Computed values

Q: What does HSE06 give for Li on Mg's site next to Li on Mg's site in MgO (space group Fm-3m) (charge -1, spin 1/2, about C2v symmetry, nucleus: Mg with 6 O at 2.09 to 2.17 Å, 4.59 Å from the atom with the most spin, mean of 2 alike) (remark: HSE06, which gave the structure, may spread the hole too far; the isotropic part lacks core polarization)?
A: The smallest-magnitude principal value of the ²⁵Mg hyperfine tensor is 0.31 MHz, the ²⁵Mg A-tensor eigenvalue ranked second by absolute value is 0.69 MHz and the largest-magnitude ²⁵Mg A-tensor eigenvalue is 0.70 MHz.